amorphous SiO2 with 4.1 Si-CH3 groups/nm², intact adsorbed HfF4, surface coverage 0.69 nm⁻²; r2SCAN on r2SCAN+rVV10 geometries (remark: one small patch, and a learned potential made the glass); adsorbate-induced VL shift vs. the surface before adsorption: 0.84 eV
rock-salt TiN (Fm-3m), Au migration by the vacancy mechanism, path: the lowest for long-range travel, on Ti's site, paired with a vacancy of Ti; r2SCAN meta-GGA (remark: not checked against measurements); migration energy barrier: 4.02 eV; volume of migration, defined as +∂Em/∂p: 5.2 Å³; dE_m/dε for in-plane biaxial strain, (001) plane (ε > 0 in tension, min. over orientations): -165 meV/%; biaxial strain sensitivity of the activation energy for migration, (001) plane, tension positive, signed maximum over orientations: -143 meV/%; lower limit over orientations of the slope of hopping barrier versus tensile strain, uniaxial loading along [100]: -67 meV/%; highest change in migration barrier per unit tensile strain over all orientations, uniaxial stress along [100]: -50 meV/%
amorphous Ga-Zn oxide (Ga:Zn = 5:1), Ga atom (neighbours O at 1.81, 1.82, 1.84 and 1.92 Å; nearest metal Ga at 2.95 Å; 2.69 Å from the defect) at an O vacancy holding two H (charge +1; as unbonded H and H on metal; the missing O was bonded to 3 Ga; nearest metals Ga at 1.7 Å, Ga at 2.1 Å, Ga at 2.5 Å, Ga at 3.0 Å and Ga at 3.4 Å); LAK on r2SCAN geometries (remark: a learned potential made the glass; this form is never the stable one in HSE06); Ns↑ − Ns↓ in the atom's PAW sphere: -0.002 electrons; np↑ − np↓ within the atomic PAW sphere: -0.004 electrons; nd↑ − nd↓ in the atom's PAW sphere: -0.001 electrons
In-Ga-Zn oxide (amorphous, 1:1:4 metal atomic ratio), Ga atom (neighbours O at 1.82, 1.84 and 1.92 Å; nearest metal Zn at 2.62 Å; 2.21 Å from the defect) with the most spin in its sphere at an O vacancy holding one H (charge 0; as H on metal; the missing O was bonded to 2 Ga and 2 Zn; nearest metals Zn at 1.4 Å, Ga at 1.9 Å, Ga at 2.3 Å, Zn at 2.6 Å and Zn at 3.0 Å); HSE06 on r2SCAN geometries (remark: not checked against measurements; a learned potential made the glass; this method's Ga and In couplings were 30 to 70% too small in two measured radicals; the isotropic part lacks core polarization; this form is never the stable one in HSE06); A_iso(⁶⁹Ga): 1277 MHz; smallest-magnitude principal value of the ⁶⁹Ga hyperfine tensor: 1213 MHz; intermediate-magnitude principal value of the ⁶⁹Ga hyperfine tensor: 1216 MHz; ⁶⁹Ga hyperfine principal value (largest in magnitude): 1402 MHz
the first transition state in the aqueous cleavage of the Si-Si bond of Si(OH)3-SiH3 (a cluster model of silicon) by HF with H3O⁺, 3 further explicit waters, etchant at 1 mol/L, its parts already together, associative path; at this point: Si-F forms and H transfer; B3LYP-D4/C-PCM; Si–Si(leaving group) distance: 2.336 Å; imaginary frequency magnitude: 157 cm^-1; r(Si–F, forming): 2.111 Å; attack angle relative to the bond to the leaving group: 80 °
lanthanum-doped wurtzite Al0.75Sc0.25N (16.7% of cation sites), (0001) film, -2% biaxial strain, one Al28Sc12La8N48 SQS, lowest-barrier unconstrained switching path found, 48 f.u.; r2SCAN meta-GGA (remark: not checked against measurements; the path passes a structure below both polar states); polarization switching barrier: 20.6 meV per formula unit
a-Al2O3 with an OH site density of 7.2 sites/nm², reaction Mo(MeCp)(CO)2(NO) → Mo(MeCp)(CO)(NO)* + CO (Mo(MeCp)(CO)2(NO) = dicarbonyl(methylcyclopentadienyl)(nitrosyl)molybdenum) at a full inhibitor layer of bis(dimethylamino)dimethylsilane (bound by SiMe2(NMe2)2 + H* → SiC4H12N* + C2H7N; 1.8 per nm²), less one molecule per cell,, simulation cell cross-section 1.11 nm²; optB88-vdW//r2SCAN+rVV10 (remark: not checked against measurements; an unconfirmed saddle; one patch of a glass that a learned potential made; the slab has a lower form); ETS relative to the separated reactants: 0.10 eV; ΔE‡ (from the adsorbed state): 1.31 eV; inhibitor-induced shift in transition-state energy (inhibited minus uninhibited surface, each at its best site): 0.06 eV
amorphous In-Ga-Zn oxide (In:Ga:Zn = 2:1:1), In atom (bonded to 5 O at 2.06 to 2.23 Å), defect-free, quenched sample 7; HSE06 on r2SCAN geometries (remark: such values missed their lab check, which had only other elements; a learned potential made the glass); QCC C_Q for In-115: 162 MHz
the aqueous cleavage of the Ge-Cl bond of Ge(OH)3-Cl by acid hydrolysis with H3O⁺, 3 further explicit waters, etchant at 1 mol/L, associative path; ωB97M-V/C-PCM//B3LYP-D4 (remark: this method missed its lab check; probably too high, as the hydronium must stay beside the bond); maximum Gibbs energy rise from the reactants or any minimum to a later transition state at 25 °C: 89.4 kJ mol⁻¹; log10 of the reaction rate per bond in 1/s from the Eyring equation at 25 °C with 1 M etchant: -2.9
neutral I atom interacting with a neutral Lu atom in vacuum, lowest state found, classical two-body scattering using the repulsive portion of V(R), COM collision energy; scalar-relativistic Hartree-Fock (remark: not checked against measurements); momentum transfer cross-section σmt at a collision energy of 100 eV: 6.01 Å²; momentum transfer cross-section σmt at a collision energy of 300 eV: 3.73 Å²; momentum transfer cross-section σmt at a collision energy of 1000 eV: 2.08 Å²; momentum transfer cross-section σmt at a collision energy of 3000 eV: 1.16 Å²
bare Cu(111) versus methylated amorphous SiO2 (a model of SiOCH), with 2.8 Si-CH3 and 1.4 OH per nm², initial uptake of bis(cyclopentadienyl)dimethylhafnium with no inhibitor, precursor at 10 Pa; transition-state theory on optB88-vdW//r2SCAN+rVV10 (no better than guessing on published processes) (remark: r2SCAN+rVV10 missed its lab check on sticking probabilities; first steps on ideal surfaces, not a film's selectivity; one patch of a glass that a learned potential made; the limits are for a further step that takes 1 s or no time; the slab may have a lower form; this approach missed its lab check on selectivity; uptake on Cu(111) may be too high); lower limit of log_10[R_uptake(Cu(111))/R_uptake(SiOCH)] at 150 °C: -10.5; lower limit of log_10[R_uptake(Cu(111))/R_uptake(SiOCH)] at 250 °C: -8.5; lower limit of log_10[R_uptake(Cu(111))/R_uptake(SiOCH)] at 350 °C: -7.0; upper estimate of log10 of the uptake rate on Cu(111) relative to SiOCH at 150 °C: -4.8; upper estimate of log10 of the uptake rate on Cu(111) relative to SiOCH at 250 °C: -3.7; upper estimate of log10 of the uptake rate on Cu(111) relative to SiOCH at 350 °C: -2.9
reaction Rh(CH3C(O)CHC(CH2)O)(acac)2* → Rh(acac)2* + CH3C(O)CHC(CH2)O* on Rh(211), acac: acetylacetonate; RPBE//rev-vdW-DF2 (remark: this method puts whole depositions too far uphill); energy change of the surface reaction, each species adsorbed on its own: -1.08 eV
F-terminated Si(111) with one F per top-layer Si atom, etch step (*Si)2SiF2 + HF(g) → (*Si)SiF3 + *SiH (HF breaking the Si-Si back bond; once the site has reacted with 1 F2), 1.15 nm^2 surface supercell; HSE06-D3(BJ)//r2SCAN+rVV10 with a ωB97M-V cluster correction (remark: not checked against measurements; an adsorbed atom starts beneath the surface; other bonds change too); energy of reaction, separated reactants to product: -1.17 eV
Ru2Al3 (I4/mmm, no. 139), Os2Al3 structure, under uniaxial tensile stress along [001]; DFT (PBEsol); σ_true (tension, ε = 1%): 2.17 GPa; σ_true (tension, ε = 2.5%): 4.99 GPa; σ_true (tension, ε = 5%): 8.59 GPa; σ_true (tension, ε = 7.5%): 11.2 GPa; σ_true (tension, ε = 10%): 13.2 GPa; σ_true (tension, ε = 12.5%): 14.7 GPa
a-InGaZnO4 with interstitial H, O of the OH group coordinated to 1 In + 2 Zn, avg. of 11 sites, εF at CBM, vs. 1/2 H2; HSE06 hybrid DFT (remark: a learned potential made the glass; not checked against measurements); E^f (q = +1): -0.62 eV
rutile-structured TiO2 with 2 aluminum substituted for titanium and 1 missing oxygen atom per 8 formula units, lowest arrangement found, (110) film strained 50% of the way to the lattice of IrO2, space group Cm, the ideal rutile cell's axes a ≤ b, single domain at 0 K and fixed strain; DFT (PBEsol) (remark: the same calculation in r2SCAN+rVV10 missed its lab check; the cell is polar, so this may be a frozen ferroelectric's response; r2SCAN+rVV10 missed a lab check of how strain shifts anatase's soft mode; undoped rutile TiO2 comes out much too soft); P_ind normal to the film (E = 1 MV/cm, softer sense): 2.80 μC/cm²; electrostatic energy density stored at 1 MV/cm in the dielectrically softer direction along the film normal: 1.43 J/cm³